trigonal GeAs4STe6 in No. 164 by r2SCAN+rVV10 => min. optical phonon freq. at Γ (imag. as negative) -47.03 cm⁻¹